Calculated properties

Task: estimate the r²SCAN+rVV10 result for MoCl5 adsorbed on hydroxylated m-HfO₂(-111) (2.3 terminal OH/nm², 2.3 bridging OH/nm²) (simulation cell cross-section 1.31 nm²) (remark: includes a rearrangement of the surface).
Answer: change in the cell's dipole moment on adsorption (positive if its positive end points outward) -0.40 e Å, zero-point correction to the adsorption energy 0.04 eV and harmonic entropy of adsorption (250 °C, 1 bar) -182 J/(mol K)

Q: What does transition-state theory on r²SCAN+rVV10 give for the reaction O-H* + Ru(tmm)(CO)3 → O-Ru(CO)3(tmm·H)* (Ru(tmm)(CO)3 = tricarbonyl(trimethylenemethane)ruthenium) at a full inhibitor layer of (dimethylamino)trimethylsilane (bound by SiMe3(NMe2) + H* → SiC3H9* + C2H7N; 2.5 per nm²) on (101) surface of α-cristobalite SiO₂ with 4.9 single Si-OH groups per nm² (1.63 nm² periodic slab, gas held at 10 Pa) (remark: not checked against measurements; from a constrained structure, not a true saddle; the product can fall back, so it assumes a further step that takes 1 s; with estimated vibrations)?
A: The log10 of the net rate per site in s⁻¹, ignoring competing reactions (150 °C) is -24.7, the log10 of the net rate per site in s⁻¹, ignoring competing reactions (250 °C) is -22.7 and the log10 of the net rate per site in s⁻¹, ignoring competing reactions (350 °C) is -21.3.

Q: What does r²SCAN+rVV10 give for the reaction O-[C3H9Si]* + MoCl5 → O-MoCl4* + [C3H9Si]Cl at a full inhibitor layer of (dimethylamino)trimethylsilane (bound by SiMe3(NMe2) + H* → SiC3H9* + C2H7N; 2.7 per nm²), less one molecule per cell, on amorphous MoO₃ surface bearing 4.1 OH groups per square nanometer, a model of the native oxide on Mo metal (simulation cell cross-section 1.46 nm²) (remark: not checked against measurements; a product has no bond to the surface, and might desorb; a surface atom is drawn up, over an unknown barrier; its electronic state is in doubt; may be too low, as electrons probably enter the slab's coarsely sampled conduction band; one patch of a glass that a learned potential made; other bonds change too)?
A: The reaction energy (from the separated reactants to the adsorbed products) is -0.01 eV and the reaction energy (from the separated reactants to the separated products) is 0.45 eV.

Q: What does optB88-vdW//r²SCAN+rVV10 give for the reaction AlH3(NMe3) → AlH3* + NMe3* (AlH3(NMe3) = trihydrido(trimethylamine)aluminium) at a full inhibitor layer of aniline (bound by aniline → C6H6N* + ½ H2; 5.4 per nm²) on Cu(111) (clean surface) (simulation cell cross-section 1.48 nm²) (remark: not checked against measurements; a surface atom is drawn up, over an unknown barrier; an inhibitor lifts off the surface, over an unknown barrier; from a constrained structure, not a true saddle; includes a rearrangement of the surface; other bonds change too)?
A: The transition-state energy (relative to the separated reactants) is 1.59 eV, the activation barrier (from the adsorbed state) is 2.03 eV and the shift of the transition-state energy by the inhibitor (inhibited less uninhibited surface, each at its best site) is 2.33 eV.